DFT results

| formula | symmetry | system | functional | remark | result | measured |
|---|---|---|---|---|---|---|
| In2Al5As4P3 | R3m | under an applied pressure of 2 GPa | r2SCAN meta-GGA | - | volume 22.7 Å³/atom | - |
| AgCuHgSiS4 | I-4 | - | HSE06 hybrid DFT | - | energy of formation -0.46 eV/atom | - |
| FeRh4ZnPb2 | P4/mmm | - | DFT (PBEsol) | - | lowest optical phonon at the zone centre (negative if imaginary) 80.79 cm⁻¹ | - |
| Cu2ZnGeSe4 | Pmn21 | +0.8% biaxial strain in the (100) plane | r2SCAN meta-GGA | - | lattice constant a 7.792 Å; lattice constant b 6.889 Å; lattice constant c 6.555 Å; density 5.484 g/cm³; mean distance to the nearest neighbour 2.408 Å; shortest distance from Cu to its first shell of neighbours 2.403 Å | unstrained Cu2ZnGeSe4 (tetragonal stannite, I-42m): density 5.54 g/cm³ (calculated from X-ray cell) |
| La2HfRh4Ge3 | P-4m2 | +2% biaxial strain parallel to (100), zero out-of-plane strain | r2SCAN meta-GGA | - | mean distance to the nearest neighbour 2.701 Å; shortest distance from Hf to its first shell of neighbours 2.645 Å; longest distance from Hf to its first shell of neighbours 2.668 Å | - |
| RbNa2AgO2 | I4/mmm | - | DFT (PBEsol) | - | lowest optical phonon at the zone centre (negative if imaginary) 65.95 cm⁻¹ | - |
| Ti5Si | R32 | at 5 GPa | DFT (PBEsol) | - | computed band gap 0.00 eV | - |
| C2HgN2 | I-42d | +1.5% shear strain between [110] and [001] | HSE06+D3 | - | computed smallest direct gap 6.489 eV; hole mass (harmonic mean over directions) 2.359 m_e; energy relative to the unstrained cell -0.301 meV/atom; shear stress 0.062 GPa | - |
| Mo2IrPt5 | Amm2 | +2% (001) biaxial strain | SOGGA | - | computed band gap 0.00 eV | - |
| In2VAsO8 | I-4 | - | r2SCAN meta-GGA | doubtful | mean electron mass 3.17 m_e | - |
| Sc5RhPt4 | P4/mmm | - | PET-OMAD-S (machine-learned potential) | - | shear modulus (Hill average) 40.19 GPa; Young's modulus (Hill average) 109.9 GPa; elastic constant C11 167.5 GPa; elastic constant C12 122.4 GPa; elastic constant C13 123.0 GPa; elastic constant C33 169.2 GPa | - |
| C10H24Cu2N4O8 | P-1 | under an applied pressure of 8 GPa | HSE06+D3(BJ) | not the ground state | largest spin moment on one atom 0.692 μB | - |